DFT results

formula; space group; case; functional; remark; result
α-cristobalite SiO2(101) slab with single (Q3) silanols at a coverage of 4.9 nm⁻²; -; "surface O atom (bonded to Si, and to P of the adsorbate; 0.4 Å below the adsorbate-free surface's top heavy atom) beside the adsorbed product of the step O-H* + P(NMe2)3 → O-P(NMe2)2* + HNMe2, adsorbed at a surface density of 0.61 × 10¹⁴ per cm²"; HSE06 ΔSCF on r²SCAN+rVV10 geometries; "its lab check passed, but had no case like this; the product may have lower forms"; "core-level O 1s binding energy (from the vacuum level of the adsorbate-free surface, calibrated to one measured line) 537.98 eV; core-level O 1s binding-energy shift (relative to the substrate's own line) 0.03 eV"
reaction AlH(CH3)2* → Al(CH3)2* + H* on Al/Ni-terminated NiAl(110) precovered with 2.4 (Cp) per nm²; -; slab cell with a surface area of 1.64 nm²; RPBE//rev-vdW-DF2; "this method puts whole depositions too far uphill; the layer rearranges into a higher form than its reference, and a lower one may exist; the search may have missed a lower arrangement of the layer"; reaction energy (each species adsorbed separately) -0.02 eV
amorphous Sc2O3; -; one He atom; rev-vdW-DF2 on r²SCAN+rVV10 geometries; "not checked against measurements; a learned potential made the glass"; solution energy at the lowest site (from the free gas, negative if bound, median over 5 cells) 0.51 eV
In-Ga-Zn oxide (amorphous, 1:4:1 metal atomic ratio); -; "O atom (bonded to 1 In, 1 Ga and 1 Zn; 3.70 Å from the defect) at an O vacancy with one H 2.6 Å away (charge -1; as H on metal; the missing O was bonded to 1 In and 2 Ga; the metals nearest to the vacant site are Ga at 1.4 Å, In at 1.9 Å, Ga at 2.1 Å, Zn at 3.1 Å and Ga at 3.4 Å)"; r²SCAN; "such values missed their lab check; a learned potential made the glass; metals trap two of the electrons, and in HSE06 such forms are almost never as stable as charge +1"; "quadrupole coupling C_Q of ¹⁷O 5.47 MHz; field-gradient asymmetry η 0.37"
(10-10) surface of AlN with one OH group bonded to each outermost aluminum and one hydrogen atom to each outermost nitrogen; -; band of the O-H stretch of weakly hydrogen-bonded OH bonded to Al (4 modes per cell) at the reacting site before the step O-H* + MoO2Cl2 → O-MoO2Cl* + HCl, 0.9 nm² per periodic cell; rev-vdW-DF2; -; harmonic wavenumber (intensity-weighted mean) 3619 cm-1
adsorbed SiCl3I on the Mo–Si-terminated t-MoSi2(110) surface (t = tetragonal); -; -; RPBE//rev-vdW-DF2; the same calculation in rev-vdW-DF2 missed its lab check on binding energies; "harmonic free energy of adsorption at 10 Pa (200 °C) 0.52 eV; harmonic free energy of adsorption at 10 Pa (300 °C) 0.77 eV; harmonic free energy of adsorption at 10 Pa (400 °C) 1.02 eV"
reaction O2* → 2 O* on Rh(211) precovered with 1.7 MeCp per nm²; -; slab cell with a surface area of 1.78 nm²; optB88-vdW//rev-vdW-DF2; "not checked against measurements; the layer rearranges into a lower form than its reference; it may split as it lands; the layer has a lower arrangement that the search missed"; reaction energy (each species adsorbed separately) -2.32 eV
reaction Ti(N(CH3)2)3(Cp)* → Ti(N(CH3)2)3* + (Cp)* on Si/Ti-terminated C54-TiSi2(131) (axes a < b < c); -; -; harmonic transition-state theory on optB88-vdW//rev-vdW-DF2; the same calculation in rev-vdW-DF2 missed its lab check on barriers; "log10 of the backward rate constant in s⁻¹ (300 °C, per site at unit coverages) -11.9; log10 of the reaction probability per collision from the gas (300 °C) 0.0"
amorphous Ga-Zn oxide (Ga:Zn = 5:1); -; "O atom (neighbours Ga at 1.81 Å (which has 3 O), Ga at 1.82 Å (4 O), Zn at 2.05 Å (5 O); 3.06 Å from the defect) at an O vacancy holding one H (charge 0; as H on metal; the missing O was bonded to 2 Ga and 1 Zn; nearest metals Ga at 1.6 Å, Ga at 1.9 Å, Zn at 2.3 Å, Ga at 3.0 Å and Ga at 3.3 Å)"; LAK on r²SCAN geometries; "a learned potential made the glass; this form is never the stable one in HSE06"; "net s spin on the atom (in its PAW sphere) 0.003 electrons; net p spin on the atom (in its PAW sphere) 0.059 electrons"
bare WC(0001), ending in W; -; ordered monolayer of the thiol C10H5F17S (R-SH → RS* + ½ H2, R = 1H,1H,2H,2H-perfluorodecyl), 2.73 molecules per nm², 1 per cell; rev-vdW-DF2; not checked against measurements; "reaction energy per molecule (from the uncoated surface and the gas, negative if favourable) -3.24 eV; reaction energy per area (from the uncoated surface and the gas, negative if favourable) -8.9 eV/nm²; work function of the uncoated surface 5.11 eV"
substitutional C on an O site near the amorphous HfO2/amorphous InGaZn4O7 interface; -; a-InGaZn4O7 side of interface 1, d = 6.2 Å; TASK; "one site in one model; one charge is only metastable; the glass itself may hold the carrier; includes a wider rearrangement of the stack; an unsure charge correction; the same calculation in HSE06 missed its lab check"; transition level above valence band of amorphous InGaZn4O7 (+6/+4) 2.36 eV
monoclinic hafnium oxide; P2_1/c; (V_O–V_O) defect complex, 4-fold Hf-coordinated O site (mean distance 2.20 Å) and 3-fold Hf-coordinated O site (mean distance 2.08 Å), total magnetic moment 0 μB for q = +2 and 1 μB for q = +1, metastable configuration for q = +2; HSE; "the pair isn't bound at some charges; such energies were too low in their lab check"; "vertical emission energy if radiative (electron capture at charge +2) 1.27 eV; vertical photoionization energy (electron release from charge +1) 2.92 eV"
reaction 19/2 HfSi(s) + HfCpCl3(g) → 19/4 HfSi2(s) + 5 HfC(s) + 3/4 HfCl4(g) + 5/2 H2(g); -; -; RPBE//rev-vdW-DF2; this method missed its lab check, putting depositions too far uphill; "electronic reaction energy -0.60 eV; reaction free energy with each gas at 1 bar (200 °C) -2.50 eV; reaction free energy with each gas at 1 bar (300 °C) -2.74 eV; reaction free energy with each gas at 1 bar (400 °C) -3.00 eV"
fluorinated α-Al2O3(1-102) (8.2 nm⁻² terminal F, 8.2 nm⁻² bridging F) with adsorbed NH2; -; coverage 0.82 × 10¹⁴ cm⁻², molecular state; RPBE-D3//r²SCAN+rVV10; "not checked against measurements; the surface is metastable, as it has a lower form; a bond of the surface opens"; adsorption energy (negative if bound) -1.81 eV
BN; F-43m; Cr on B's site, net spin 3 μB at charge 0 and 4 μB at charge -1; r²SCAN; such values missed their lab check; "relaxation energy (charge 0, from the geometry of charge -1) 0.52 eV; Huang Rhys factor (charge 0, from the geometry of charge -1) 6.9; effective phonon energy (charge 0, along the 0/-1 configuration coordinate) 61 meV; relaxation energy (charge -1, from the geometry of charge 0) 0.50 eV; Huang Rhys factor (charge -1, from the geometry of charge 0) 6.6; effective phonon energy (charge -1, along the 0/-1 configuration coordinate) 62 meV"
Ru; P63/mmc; ordered alloy with Pd on 1 of 16 Ru sites, neutral Ru15Pd cell of symmetry P-6m2, in tension along [0001], other stresses relaxed; r²SCAN; run without spin, though a magnetic state lies lower at the highest stress; "volume change (at 1% tensile strain) 0.5 %; volume change (at 2.5% tensile strain) 1.4 %; volume change (at 5% tensile strain) 3.0 %; volume change (at 7.5% tensile strain) 4.5 %; volume change (at 8.8% tensile strain) 5.3 %; volume change (at 10% tensile strain) 6.0 %"